DFT results

Crystal, Space group, Case, Functional, Theoretical band gap E_g [eV]
Pt2Te, P63/mmc, +3% uniaxial strain along [1-100], DFT-HSE06, 0.0
tetragonal WFe2ScN, P4/mmm, -, PBEsol+DMFT, 0.0
triclinic CsMgBeI5, P1, -, DD-RSH-CAM, 6.2
RuN2, Pnnm, +4.5% uniaxial strain along [001], r2SCAN-L, 0.0